Simulation summary

We ran DFT-r2SCAN on MoNi4 on AlN(10-10) and found that its γ_int is 2.91 J m⁻².
When Ni₂Si/F-terminated diamond(110) is calculated with DFT-r2SCAN, the γ_int is -2.66 J m⁻².
When LaGa2 on N-terminated diamond(110) is calculated with DFT-r2SCAN, the γ_int is 4.63 J m⁻².
We ran DFT-r2SCAN on Ni₃Si/Ge(001) and found that its γ_int is 1.03 J m⁻².
We ran DFT-r2SCAN on RhBi/ZnO(0001) and found that its γ_int is 1.26 J m⁻².
When Pd₂Ga/InAlP₂(001) is calculated with DFT-r2SCAN, the γ_int is 0.75 J m⁻².
We ran DFT-r2SCAN on RhSi/Si(111), with interfacial Ba and found that its γ_int is 0.69 J m⁻².
When Al/InGaP₂(110) is calculated with DFT-r2SCAN, the γ_int is 0.24 J m⁻².
We ran DFT-r2SCAN on Ni₃Si/ZnO(000-1) and found that its γ_int is 1.47 J m⁻².
We ran DFT-r2SCAN on LaPt₂/ZnO(000-1) and found that its γ_int is -1.24 J m⁻².
When Ir on Si(001) is calculated with DFT-r2SCAN, the γ_int is -1.72 J m⁻².
We ran DFT-r2SCAN on Hf₅Ga₃/4H-SiC(000-1) and found that its γ_int is 1.35 J m⁻².
We ran DFT-r2SCAN on Zr/ZnS(110) and found that its γ_int is -1.47 J m⁻².
We ran DFT-r2SCAN on Zr on 4H-SiC(000-1) and found that its γ_int is -0.03 J m⁻².
When Tb on AlAs(001) is calculated with DFT-r2SCAN, the γ_int is -2.03 J m⁻².
When LaSn₃/c-BN(110) is calculated with DFT-r2SCAN, the γ_int is 2.91 J m⁻².
When TaC/Ge(001) is calculated with DFT-r2SCAN, the γ_int is 1.47 J m⁻².
We ran DFT-r2SCAN on Ga/Ga₂AsSb(001) and found that its γ_int is 0.53 J m⁻².
When Ta2Si on Si(001), with segregated Ga is calculated with DFT-r2SCAN, the γ_int is 1.40 J m⁻².
When PdCu₃/6H-SiC(0001) is calculated with DFT-r2SCAN, the γ_int is 1.17 J m⁻².
We ran DFT-r2SCAN on Ba on N-terminated diamond(001) and found that its γ_int is 1.78 J m⁻².
We ran DFT-r2SCAN on TaSi2 on CdTe(001) and found that its γ_int is 1.58 J m⁻².
When Sc₃Si₅/Si(111), with interfacial Ge is calculated with DFT-r2SCAN, the γ_int is 0.58 J m⁻².
We ran DFT-r2SCAN on In on F-terminated diamond(111) and found that its γ_int is -5.40 J m⁻².